crystal, symmetry, theory, E_f [eV/atom]
In3GaSe4, Pm-3m, MACE-MPA-0 (machine-learned potential), -0.43
Cs2AgBiI5Br, "I4mm, no. 107", PET-MAD-S 1.6 (machine-learned potential), -1.20
Zr3TiGe2, Fmm2, DFT-PBEsol, -0.73
IrRhP4, Pc, DFT-r2SCAN, -0.79
Sc6SnPbS, "P3m1, no. 156", MACE-MPA-0 (machine-learned potential), -0.69
Sr2MoW3S12, "C2, no. 5", DFT-PBEsol, -0.84
SrCa2Te3, "Immm, no. 71", DFT-r2SCAN, -1.96
Ni7Li3Cu2, "Pmm2, no. 25", MACE-MPA-0 (machine-learned potential), -0.01